Computed values

β-Si3N4(0001) with 6.0 OH and 6.0 NH per nm², (1-ethyl-1,4-cyclohexadiene)(ethylbenzene)ruthenium adsorbed, 1.50 nm² cell | HSE06-D3(BJ)//r2SCAN+rVV10 (remark: not checked against measurements; the slab has a lower form) | molecular E<sub>ads</sub>, negative for exothermic adsorption -0.96 eV
clean Ru(0001), tetrakis(dimethylamido)hafnium adsorbed on a full inhibitor layer of trimethylamine (bound by NMe3 → C3H8N* + ½ H2; 3.2 per nm²), 1.57 nm² surface unit cell | r2SCAN+rVV10 (remark: not checked against measurements) | molecular E<sub>ads</sub>, negative for exothermic adsorption -0.82 eV
Si(100)-p(2×2) (bare surface, buckled dimers), Ge2H6 adsorbed, 1.18 nm² surface unit cell | rev-vdW-DF2//r2SCAN+rVV10 (remark: this method missed its lab check on desorption) | molecular E<sub>ads</sub>, negative for exothermic adsorption -0.67 eV
amorphous SiO<sub>2</sub> with 4.1 OH per 100 Å² of surface, tetraisopropoxohafnium adsorbed on a full inhibitor layer of acetic acid (bound by AcOH + OH* → C2H3O2* + H2O; 3.4 per nm²), less one molecule per cell,, 1.45 nm² surface unit cell | r2SCAN+rVV10 (remark: not checked against measurements; one patch of a glass that a learned potential made; the slab has a lower form) | molecular E<sub>ads</sub>, negative for exothermic adsorption -1.73 eV